First-principles data

With PET-MAD-S 1.6 (machine-learned potential), we obtain for MgPb4SSe4 in I4/m (at a pressure of 6 GPa) a volume of 24.8 Å³ per atom.